First-principles data

With HISS, we obtain for O on Ge's site in diamond-cubic Ge [Fd-3m] (net spin 1 μB at charge -1 and 0 μB at charge -2) (remark: it has rearranged away from the named sites; from an extrapolated curve; such barriers missed their lab check, and real ones can be far lower) a height of the crossing point above the initial-state minimum in the configuration coordinate diagram, hole capture at q = -2 of 0.77 eV. With rev-vdW-DF2//r2SCAN+rVV10, we obtain for low-quartz SiO2(0001), initially bare with surface Si-O-Si linkages, after 3.5 O per square nanometer are each substituted with 2 F (1.44 nm² surface cell) (remark: a rebuilt layer, which a real surface needn't reach) a ΔV_vac relative to the unmodified surface, referenced to the bulk-like potential in the slab interior of 0.52 eV. With HISS, we obtain for near-interfacial V_O defect with one H atom added, a-Al2O3 on a-InGaZnO4 (z = 5.1 Å into amorphous Al2O3, with z = 0 at interface 2) (remark: one site in one model; includes a wider rearrangement of the stack; a lower structure may be missing; the passivant doesn't stay bonded at the defect; its depth differs with its charge; not checked against measurements) a dissociation energy for release of a free H atom, EF = E_VBM of a-InGaZnO4 of 5.82 eV, an Eb(H) at EF = midgap of a-InGaZnO4 (vs. free H atom, Eb > 0 means bound) of 4.04 eV and a binding energy with respect to atomic H (positive = exothermic binding) at EF = EC of amorphous InGaZnO4 of 2.26 eV. With RPBE on rescaled PBEsol geometries, we obtain for the step edge parallel to [011] between (100) terraces of cubic iridium [Fm-3m] (unreconstructed, monatomic step, from vicinal (5 -1 1), terrace width 6.8 Å) (remark: the same calculation in r2SCAN+rVV10 missed its lab check) a step formation energy E_step per unit cell along the step of 144 meV and an E_step per unit length of 52.2 meV/Å. With PBEsol, we obtain for Ag migration by the vacancy mechanism in fluorite-type CoSi2 [Fm-3m] (path: the lowest for long-range travel, on Co's site, paired with a vacancy of Co) (remark: not checked against measurements) an Em of 2.31 eV, a pressure derivative of the migration barrier, dE_m/dP of 4.4 Å^3, a biaxial strain sensitivity of the activation energy for migration, (001) plane, tension positive, signed minimum over orientations of -79 meV/%, a rate of change of the diffusion barrier with equibiaxial tensile strain in the (001) plane, highest value over orientations of 27 meV/%, a (∂Em/∂ε)_min over orientations, uniaxial stress along [100], tension positive of -56 meV/% and a largest (most positive) strain coefficient of the migration energy among orientations, under uniaxial tension along [100] of 10 meV/%. With r²SCAN, we obtain for O2 as a molecular interstitial in an amorphous oxide with cation composition Ga:Zn = 5:1 (charge -2, as a peroxide ion, with O bonded to Ga at 1.96 Å, Ga at 2.34 Å, and O bonded to Ga at 1.97 Å, Ga at 2.02 Å) (remark: a learned potential made the glass) a length of the O-O bond of 1.470 Å, a highest local vibrational mode frequency of the defect (harmonic, frozen host) of 889 cm⁻¹ and a Bader charge averaged over those O atoms of -0.71 e. Calculations on Se on O's site in monoclinic ZrO2 [P21/c] (in its lowest form at each charge) with DD-r2SCAN (remark: not checked against measurements) yield a (0/-1) CTL above the VBM of 5.51 eV, a dε(0/-1)/dP, referenced to the VBM of 25 meV/GPa and a ∂(E_CBM − ε(0/-1))/∂P of -23 meV/GPa. With LAK on r2SCAN geometries, we obtain for a metal with a share of the trapped electrons at interstitial H (charge -1; with two electrons trapped on metals) in amorphous In-Ga oxide (In:Ga = 1:5) (remark: such values missed their lab check; a learned potential made the glass; some sites include a lasting rearrangement of the glass; most sites are probably less stable than at charge +1) a site-averaged magnitude of the ⁷¹Ga NMR quadrupolar coupling C_Q (5 such Ga sites) of 25.1 MHz, a minimum absolute ⁷¹Ga quadrupolar coupling constant C_Q among 5 sites where that atom is Ga of 19.2 MHz, a greatest absolute value of e²qQ/h (C_Q) for ⁷¹Ga among 5 such sites occupied by gallium of 34.2 MHz and a std. dev. (1σ) of abs(C_Q) for ⁷¹Ga over 5 sites where the atom is Ga of 5.7 MHz. Calculations on SiI3OCH(CH3)2(ads) → CH3CH(CH3)O(ads) + SiI3(ads) on C54-phase TiSi2(111) with Si termination with r2SCAN+rVV10//rev-vdW-DF2 (remark: not checked against measurements) yield a surface reaction energy ΔE, each adsorbate in its own cell of -0.68 eV. Calculations on HF-mediated Nb–O bond scission in the Nb2O5 model cluster NbO(OH)2-ONbO(OH)2 in water (3 additional explicit H₂O, etchant at 1 mol L⁻¹, path starting with binding of the new group at the metal center) with LC-ωPBE-D3(BJ)/SMD//B3LYP-D4 (remark: this method missed its lab check; no saddle was found, so a constrained structure stands in for it; includes the metal's uptake of water; the metal may hold too few waters; forms with a further bridge, which can be much lower, were left out) yield a ΔG‡(TS2) with respect to the separated reactants for Nb–O bond scission at 25 °C of -10.1 kJ mol⁻¹. With r2SCAN+rVV10, we obtain for the Mo(110)/wz-Al0.67Sc0.33N(0001)/Mo(110) heterostructure under short-circuit conditions (8 cation planes thick, ordered alloy with zigzag chains of the rarer cation, bcc Mo strained to fit the film, abrupt single-domain model, with 2/3 N added for each outermost cation at its top interface, polarized toward the top interface, at the interface that the polarization points away from) (remark: not checked against measurements) a 2D density of N(film)···Mo(electrode) close contacts of 19.3 per nm², a d_min(N_film–Mo_electrode) of 2.06 Å, an interatomic distance averaged over N(film)···Mo(electrode) contacts of 2.33 Å, a 2D density of Al(film)···Mo(electrode) close contacts of 13.3 per nm², a d_min(Al_film–Mo_electrode) of 2.66 Å and an interatomic distance averaged over Al(film)···Mo(electrode) contacts of 2.92 Å. With ωB97M-V/SMD//B3LYP-D4, we obtain for the second transition state in the aqueous cleavage of the Si-Si bond of SiH2(OH)-SiH(SiH3)2 (a cluster model of silicon) by HF (3 further explicit waters, etchant at 1 mol/L, associative path; at this point: Si-Si breaks) a Wiberg bond index of the Si–Si bond to the leaving group of 0.12, an IAO-derived charge of the silicon center of 1.41 e and a partial charge on the leaving silicon from intrinsic atomic orbital analysis of -0.43 e.